1. CaLaMgTaO6 in P21: first-order quasi-harmonic phonons in HSE06 (with r²SCAN's k-mesh correction) HSE06 volume at 300 K including vibrational effects 12.48 Å3/atom, HSE06 share of the thermal expansion from γ > 0 modes offset by γ < 0 modes at 300 K 0.00 %
2. TiTa3B8 in P6/mmm, hexagonal: first-order quasi-harmonic phonons in HSE06 (with r²SCAN's k-mesh correction) HSE06 volume at 300 K including vibrational effects 8.99 Å3/atom, HSE06 share of the thermal expansion from γ > 0 modes offset by γ < 0 modes at 300 K 0.00 %